DFT results

Formula; Symmetry; Case; Theory; Mean of the two principal surface stresses (tension positive) [N/m]
Ba₃SrIr₂O₉; #15; (110) surface plane, outermost layer a half-occupied layer of Ba₂Sr₂, subsurface O; r2SCAN meta-GGA; 1.1